An arsenic atom occupying a selenium lattice site (As_Se) (site 2 of 6) in MgCd2Se3 [Cm, monoclinic] (1 in 12) was studied in DFT-PBEsol (remark: doubtful: it relaxed to a cell whose proportions differ from the given one's by over 8%), where its total spin magnetic moment of the cell equals 0.556 μB and its highest spin moment of any atom equals 0.173 μB.

A neutral hydrogen interstitial (H_i) in TlMnAlF6 [P312, trigonal] (27-atom cell) was studied in r2SCAN+rVV10, where its total spin magnetic moment of the cell equals 14 μB and its highest spin moment of any atom equals 4.429 μB.

A selenium atom occupying a silver lattice site (Se_Ag) in chalcopyrite silver indium disulfide (1 in 8) was studied in r2SCAN+rVV10, where its total spin magnetic moment of the cell equals 1 μB and its highest spin moment of any atom equals 0.410 μB.

A gold atom occupying a mercury lattice site (Au_Hg) in orthorhombic mercury monoxide (1 in 16) was studied in rVV10, where its total spin magnetic moment of the cell equals 1 μB and its highest spin moment of any atom equals 0.321 μB.

A neutral vacancy on the zirconium sublattice (V_Zr) (site 1 of 2) in HfZr3O8 [C222, orthorhombic] (36-atom cell) was studied in DFT-PBEsol, where its total spin magnetic moment of the cell equals 4 μB and its highest spin moment of any atom equals 0.656 μB.

A neutral vacancy on the zinc sublattice (V_Zn) (site 6 of 6) in MgZn6S6Se [R3m, rhombohedral] (42-atom cell) was studied in DFT-PBEsol (remark: doubtful: the moment doesn't fit the electron count, so bands are partly filled on this k-mesh), where its total spin magnetic moment of the cell equals 0.813 μB and its highest spin moment of any atom equals 0.111 μB.

Sc substituting for Ti in Gd2Ti2O7 [Fd-3m] (1 in 8) was studied in DFT-r2SCAN, where its total spin magnetic moment of the cell equals 55 μB and its highest spin moment of any atom equals 6.744 μB.

P substituting for Cu in Cu2O [Pn-3m] (1 in 32) was studied in r2SCANh, where its total spin magnetic moment of the cell equals 2 μB and its highest spin moment of any atom equals 0.439 μB.

A nitrogen atom occupying an oxygen lattice site (N_O) (site 2 of 4) in BaPbZr2O6 [Cm, monoclinic] (1 in 24) was studied in r2SCAN+rVV10, where its total spin magnetic moment of the cell equals 1 μB and its highest spin moment of any atom equals 0.696 μB.

A tungsten atom occupying a cerium lattice site (W_Ce) in fluorite ceric oxide (1 in 16) was studied in AM05, where its total spin magnetic moment of the cell equals 2 μB and its highest spin moment of any atom equals 0.596 μB.

A neutral iron-on-tantalum antisite (Fe_Ta) in barium iron tantalate (Ba2FeTaO6) [Fm-3m, cubic] (40-atom cell) was studied in DFT (LDA) (remark: not the ground state; doubtful: the moment doesn't fit the electron count, so bands are partly filled on this k-mesh), where its total spin magnetic moment of the cell equals 22.15 μB and its highest spin moment of any atom equals 3.901 μB.

Within DFT (LDA), a barium atom occupying a potassium lattice site (Ba_K) in potassium tetrafluoridobromate(III) (KBrF4) [I4/mcm, tetragonal] (1 in 4) is found to have a total spin magnetic moment of the cell of 1 μB and a highest spin moment of any atom of 0.175 μB.

Within DFT-r2SCAN, a strontium atom occupying a sodium lattice site (Sr_Na) (site 1 of 2) in KNa2SbCl6 [R3, rhombohedral] (1 in 8) is found to have a total spin magnetic moment of the cell of 1 μB and a highest spin moment of any atom of 0.136 μB.

Rh substituting for Ge in LiNbO3-type ZnGeO3 [R3c] (25% Rh) was studied in DFT-r2SCAN, where its total spin magnetic moment of the cell equals 1 μB and its highest spin moment of any atom equals 0.522 μB.

Within PBEsol+SOC, a cerium atom occupying a lanthanum lattice site (Ce_La) in BaLa2ZnS5 [I4/mcm, tetragonal] (1 in 8) is found to have a total spin magnetic moment of the cell of 0.908 μB, a highest spin moment of any atom of 0.790 μB and a highest atom-resolved orbital moment m_L in absolute value of 0.750 μB.

Within DFT-PBEsol, a ruthenium atom occupying a germanium lattice site (Ru_Ge) in rutile germanium(IV) oxide [P4_2/mnm, tetragonal] (1 in 16) is found to have a total spin magnetic moment of the cell of 2 μB and a highest spin moment of any atom of 1.144 μB.

A titanium atom occupying an indium lattice site (Ti_In) (site 1 of 3) in ScIn3S6 [R3, rhombohedral] (1 in 12) was studied in TASK, where its total spin magnetic moment of the cell equals 1 μB and its highest spin moment of any atom equals 0.869 μB.

Within DFT (LDA), a rhodium atom occupying a zinc lattice site (Rh_Zn) in wurtzite zinc monoxide (1 in 18) is found to have a total spin magnetic moment of the cell of 3.074 μB and a highest spin moment of any atom of 2.043 μB.

Within N12, a boron atom occupying a carbon lattice site (B_C) in magnesium carbodiimide (MgCN2) [P6_3/mmc, hexagonal] (25% B) (remark: doubtful: the moment doesn't fit the electron count, so bands are partly filled on this k-mesh) is found to have a total spin magnetic moment of the cell of 0.805 μB and a highest spin moment of any atom of 0.331 μB.

Within EV93, a neutral vacancy on the rubidium sublattice (V_Rb) in Rb2PtH4 [P4_2/mnm, tetragonal] (56-atom cell) is found to have a total spin magnetic moment of the cell of 1.001 μB and a highest spin moment of any atom of 0.155 μB.

Fe substituting for In (site 1 of 7) in In7P2As3Sb2 [Cm] (1 in 21) was studied in optB86b-vdW (remark: doubtful: the moment doesn't fit the electron count, so bands are partly filled on this k-mesh), where its total spin magnetic moment of the cell equals 3.197 μB and its highest spin moment of any atom equals 2.754 μB.

Within MS0, an iron atom occupying a tantalum lattice site (Fe_Ta) (site 1 of 2) in β-bismuth orthotantalate (1 in 4) is found to have a total spin magnetic moment of the cell of 3.001 μB and a highest spin moment of any atom of 2.076 μB.

A gallium atom occupying an indium lattice site (Ga_In) (site 1 of 2) in Sc4NiIn3 [P4/mmm, tetragonal] (1 in 12) was studied in DFT-PBEsol (remark: doubtful), where its total spin magnetic moment of the cell equals 2.696 μB.

Within DFT-PBEsol, a neutral Rb vacancy (7-fold site) in Rb3LuP2O8 [P-3m1] (42-atom cell) is found to have a total spin magnetic moment of the cell of 1 μB and a highest spin moment of any atom of 0.099 μB.

Within DFT (LDA), a selenium atom occupying a bromine lattice site (Se_Br) in CsBeBr3 [R3m, rhombohedral] (1 in 27) is found to have a total spin magnetic moment of the cell of 1 μB and a highest spin moment of any atom of 0.466 μB.

Within r2SCANh, a silicon atom occupying a nitrogen lattice site (Si_N) (site 3 of 7) in Sc3In2Ga2N7 [R3m, rhombohedral] (4.76% Si) is found to have a total spin magnetic moment of the cell of 1 μB and a highest spin moment of any atom of 0.236 μB.

Within r2SCAN+rVV10, a neutral vacancy on the aluminum sublattice (V_Al) (site 1 of 5) in Ru2Co2PtAl5 [P4mm, tetragonal] (40-atom cell) (remark: doubtful) is found to have a total spin magnetic moment of the cell of 1.582 μB.

Within DFT-r2SCAN, P substituting for O in Na3WO4Cl [P4/nmm] (1 in 16) is found to have a total spin magnetic moment of the cell of 1 μB and a highest spin moment of any atom of 0.429 μB.

A nitrogen atom occupying an oxygen lattice site (N_O) (site 1 of 3) in Sr2CuSi2O7 [P-42_1m, tetragonal] (3.57% N) was studied in DFT-PBEsol, where its total spin magnetic moment of the cell equals 5 μB and its highest spin moment of any atom equals 0.688 μB.

A cadmium atom occupying a nickel lattice site (Cd_Ni) in gamma-dinickel orthosilicate (1 in 8) was studied in DFT-PBEsol, where its total spin magnetic moment of the cell equals 14 μB and its highest spin moment of any atom equals 1.580 μB.

Within r2SCAN+rVV10, an arsenic atom occupying a selenium lattice site (As_Se) in K5CoSeO2 [P4/mmm, tetragonal] (1 in 4) is found to have a total spin magnetic moment of the cell of 9 μB and a highest spin moment of any atom of 1.909 μB.

A silver atom occupying a magnesium lattice site (Ag_Mg) in trirutile-type magnesium ditantalate (1 in 4) was studied in DFT (LDA) (remark: doubtful), where its total spin magnetic moment of the cell equals 0.333 μB and its highest spin moment of any atom equals 0.146 μB.